{"formula": "ZrTaN2", "sg": "P-6m2", "xc": "PBE", "elastic stiffness coefficient c33 [GPa]": 563.2, "elastic stiffness coefficient c44 [GPa]": 131.7}
{"formula": "PdNiIn3", "sg": "P3m1", "xc": "PBEsol", "elastic stiffness coefficient c33 [GPa]": 215.2, "elastic stiffness coefficient c44 [GPa]": 51.47}
{"formula": "Ga3Al2As3Sb2", "sg": "I-4m2, no. 119", "xc": "PBE", "elastic stiffness coefficient c33 [GPa]": 87.55, "elastic stiffness coefficient c44 [GPa]": 42.78, "Poisson's ratio ν_H in the Hill approximation": 0.241, "H_V (empirical estimate) [GPa]": 5.217, "longitudinal wave velocity of the polycrystalline aggregate [km/s]": 4.672, "transverse elastic wave velocity in the polycrystal [km/s]": 2.729}
{"formula": "RhCuAl2", "sg": "P4/mmm, no. 123", "xc": "PBE", "elastic stiffness coefficient c33 [GPa]": 181.9, "elastic stiffness coefficient c44 [GPa]": 97.85, "Poisson's ratio ν_H in the Hill approximation": 0.315}